[DFT (r2SCAN)] MgS (F-43m) (remark: signs depend on the cell's orientation): Pockels tensor component r41 (electronic part) = -0.41 pm/V